Calculated properties

With MS2, we obtain for the (010) surface of NaNO2 in Imm2 (13.5 Å film) an electron affinity of 4.21 eV. With vdW-DF-cx, we obtain for monoclinic selenium (Se) in C2 (remark: doubtful: it relaxed to a cell whose proportions differ from the given one's by over 8%) a highest zone-centre vibration of the computed cell of 214.5 cm⁻¹. With r²SCAN, we obtain for the monoclinic Sn3SeTe2 (010) surface in C2/m (19.7 Å slab) a mean distance to the nearest neighbour of 2.958 Å, a distance between the film's outermost nuclei of 17.87 Å and a shortest distance between two atoms of 2.819 Å. With PBE+D3(BJ), we obtain for cubic Mg4TeO7 in F-43m a calculated widest gap near the Fermi level of 0.751 eV and a calculated gap between filled and empty levels of 0.751 eV. With PBE+D3(BJ), we obtain for a 2D sheet of monoclinic Ga2AlIn3S3Se3 in Cm (number of layers: 1) a calculated band gap of 1.33 eV. With PBE, we obtain for orthorhombic NbBiLi2O6 in Amm2 a volume of 15.4 Å³ per atom. With PET-OMAD-S (machine-learned potential), we obtain for a Sb-for-Si substitution in tetragonal ordered Si0.5Ge0.25Sn0.25 in P-4m2 (1 out of 16) a substitution energy of 0.36 eV. Calculations on a sheet of WPBr in R3m (5 layers) with PBE+D3(BJ) yield a cleavage energy of 1.21 J/m². Calculations on a neutral vacant F site in hexagonal H4PF in P6_3mc (36-atom supercell) with PBEsol yield a mean outward shift of the defect site's first shell of neighbours of -0.693 Å and a largest shift of a host atom of 0.693 Å. Calculations on the (11-20) surface of SrAlGeH in P3m1 (6.4 Å film) with optB88-vdW (remark: doubtful: it includes the strain energy of another functional's geometry) yield a surface energy of 1.00 J/m². With PBE, we obtain for ThCr2Si2-type Ru2BaAs2 a volume of 21.8 Å³ per atom. Calculations on a neutral vacant H site in alpha-PbO2-type magnesium hydride (H-rich environment, 24 atoms per supercell) with revTPSS (remark: doubtful: it includes the strain energy of another functional's geometry) yield a formation energy of 1.61 eV. With MACE-MPA-0 (machine-learned potential), we obtain for monoclinic Al2CuPt in P2_1 a volume of 14.1 Å³ per atom. Calculations on the orthorhombic Mo2W (100) surface in Fmmm (7.8 Å slab) with PBEsol yield a density of states within about 0.2 eV of the Fermi level of 1.114 states/eV per atom. With PBE, we obtain for tetragonal TiZr2SiO8 in I-4m2 a lattice constant a of 6.769 Å, a lattice constant c of 6.225 Å, a density of 4.499 g/cm³, a mean distance to the nearest neighbour of 1.797 Å and a mean distance from Zr to its 8 nearest neighbours of 2.237 Å. Calculations on the monoclinic ordered Sn0.5Si0.5O2 (010) surface in P2_1/c (9.1 Å slab) with PBEsol+D3 yield an ionization potential of 7.64 eV.